r2SCAN and r2SCAN+rVV10 gives BaSr3Sb2O [No. 107] a largest component of the Pockels tensor of 3.29 pm/V, a maximum electro-optic figure of merit n³r of 61.0 pm/V and a maximum electro-optic figure of merit n³r/ε (ε along the field) of 3.74 pm/V.
r2SCAN and r2SCAN+rVV10 gives Sr2CaP2 [No. 36] a largest component of the Pockels tensor of 2.20 pm/V, a maximum electro-optic figure of merit n³r of 34.8 pm/V and a maximum electro-optic figure of merit n³r/ε (ε along the field) of 2.39 pm/V.
r2SCAN and r2SCAN+rVV10 gives indium(II) telluride [No. 160] a largest component of the Pockels tensor of 3.62 pm/V, a maximum electro-optic figure of merit n³r of 93.9 pm/V and a maximum electro-optic figure of merit n³r/ε (ε along the field) of 8.06 pm/V.
r2SCAN and r2SCAN+U gives SrNiTeO6 [P312] a largest component of the Pockels tensor of 1.03 pm/V, a maximum electro-optic figure of merit n³r of 12.7 pm/V and a maximum electro-optic figure of merit n³r/ε (ε along the field) of 1.13 pm/V.
r2SCAN gives ZnZrNb2O8 [No. 3] a largest component of the Pockels tensor of 3.22 pm/V, a maximum electro-optic figure of merit n³r of 36.9 pm/V and a maximum electro-optic figure of merit n³r/ε (ε along the field) of 0.99 pm/V.
r2SCAN and r2SCAN+rVV10 gives Mo3Se2S4 [No. 187] a largest component of the Pockels tensor of 0.16 pm/V, a maximum electro-optic figure of merit n³r of 9.21 pm/V and a maximum electro-optic figure of merit n³r/ε (ε along the field) of 0.64 pm/V.
r2SCAN gives Ca3La3(BO3)5 [P63mc] a largest component of the Pockels tensor of 0.35 pm/V, a maximum electro-optic figure of merit n³r of 2.26 pm/V and a maximum electro-optic figure of merit n³r/ε (ε along the field) of 0.17 pm/V.
r2SCAN predicts that MgBe2Se3 [No. 9] has a largest component of the Pockels tensor of 0.76 pm/V, a maximum electro-optic figure of merit n³r of 8.85 pm/V and a maximum electro-optic figure of merit n³r/ε (ε along the field) of 1.13 pm/V.
r2SCAN and r2SCAN+rVV10 predicts that SrAl2Te4 [No. 97] has a largest component of the Pockels tensor of 0.11 pm/V, a maximum electro-optic figure of merit n³r of 1.97 pm/V and a maximum electro-optic figure of merit n³r/ε (ε along the field) of 0.20 pm/V.
r2SCAN predicts that germanium(IV) oxide [No. 119] has a largest component of the Pockels tensor of 2.03 pm/V, a maximum electro-optic figure of merit n³r of 8.02 pm/V and a maximum electro-optic figure of merit n³r/ε (ε along the field) of 1.75 pm/V.
r2SCAN and r2SCAN+rVV10 gives Na2HPO3·5H2O [No. 31] a largest component of the Pockels tensor of 0.47 pm/V, a maximum electro-optic figure of merit n³r of 1.49 pm/V and a maximum electro-optic figure of merit n³r/ε (ε along the field) of 0.32 pm/V.
r2SCAN gives SrScSi4N7 [No. 186] a largest component of the Pockels tensor of 1.19 pm/V, a maximum electro-optic figure of merit n³r of 13.0 pm/V and a maximum electro-optic figure of merit n³r/ε (ε along the field) of 0.95 pm/V.